Computed values

LDA on r2SCAN+rVV10 geometries gives an MFM capacitor at V = 0 (film: Pca21 ZrO2 (001), both electrodes: Mo (110)) (8 cation planes thick, bcc Mo strained to fit the film, abrupt single-domain model, polarization counted from cubic fluorite, with 1 O removed for each outermost cation at its top interface, polarized toward the top interface) (remark: not checked against measurements; an energy is sensitive to the k-mesh; includes any change in the interface's reconstruction) a relative formation energy ΔEf (stoichiometric interface as zero, O2 reservoir at 0 K, uncorrected) of 4.91 eV per O removed.
RPBE on r2SCAN+rVV10 geometries predicts that a short-circuited TiN(111)/Hf0.5Zr0.5O2(001)/TiN(111) capacitor with a polar Pca2_1 film and N-terminated electrodes (8 cation planes thick, ordered alloy, rock-salt TiN strained to fit the film, abrupt single-domain model, polarization counted from cubic fluorite, with 1 O removed for each outermost cation at its top interface, polarized away from the top interface) (remark: not checked against measurements; an electrode reconstructed in the reference capacitor; includes any change in the interface's reconstruction) has a relative formation energy ΔEf (stoichiometric interface as zero, O2 reservoir at 0 K, uncorrected) of 1.51 eV per O removed.
PBEsol on r2SCAN+rVV10 geometries gives a short-circuited RuAl(110)/Hf0.5Zr0.5O2(001)/RuAl(110) capacitor with a ferroelectric Pca2_1 film (8 cation planes thick, ordered alloy, CsCl-type RuAl strained to fit the film, abrupt single-domain model, polarization counted from cubic fluorite, with 1/2 O removed for each outermost cation at its top interface, polarized toward the top interface) (remark: not checked against measurements; includes any change in the interface's reconstruction) a relative formation energy ΔEf (stoichiometric interface as zero, O2 reservoir at 0 K, uncorrected) of 3.80 eV per O removed.